First-principles data

Compound, Space group, measured, Functional, Remark, Formation energy [eV per atom]
cotunnite-type BaF2, -, BaF2 (Fm-3m): formation enthalpy -1207.1 kJ/mol (298 K), PBEsol, -, -3.8
PbSnSbBi, "R3m, #160", -, r2SCAN, doubtful: it includes the strain energy of another functional's geometry, 0.2
Al3Zr3C5, "P6_3/mmc, #194", -, r2SCAN, -, -0.7
SnPbAu2O4, "P-3m1, #164", -, rSCAN, doubtful: it includes the strain energy of another functional's geometry, -0.8
SnCdS3, "R32, #155", -, PBEsol, -, -0.4
SnTiPb2O6, "Pmm2, #25", -, PBE, -, -1.8
SnY2NiS6, "P-6m2, #187", -, PW91, doubtful: it includes the strain energy of another functional's geometry, -1.1
fluorite-type PtSn2, Fm-3m, -, PBE, -, -0.4
CsBaBr3, Pnma, -, MACE-MPA-0 (machine-learned potential), -, -2.2
Nb3Ta3CN5, "Cm, #8", -, r2SCAN, doubtful: it includes the strain energy of another functional's geometry, -1.1
LaPrCF, R3m, -, PBEsol, -, -1.5
Ti3TaSi4, Pmmm, -, PBEsol, -, -0.5